DFT results

MgNbPt2 (Cmmm); HSE06 hybrid DFT; density of states within about 0.4 eV of the Fermi level 0.292 states/eV per atom
rhombohedral ZnGeSe$_{3}$ (R-3, #148); rVV10; density of states within about 0.4 eV of the Fermi level 0.310 states/eV per atom
Ti2TaMoNb2C6 (C2); r2SCAN meta-GGA; density of states within about 0.4 eV of the Fermi level 0.326 states/eV per atom; highest zone-centre vibration of the computed cell 716.5 cm⁻¹
monoclinic ordered PtSi$_{1.5}$Ge$_{0.5}$ (Pm, #6); DFT (PBEsol); density of states within about 0.4 eV of the Fermi level 0.335 states/eV per atom; shear modulus (Hill average) 67.23 GPa; Young's modulus (Hill average) 176.4 GPa; highest zone-centre vibration of the computed cell 425.7 cm⁻¹; energy of mixing from PtGe2 and PtSi2 in the Pnnm structure 0.866 meV/atom; Poisson's ratio (Hill average) 0.312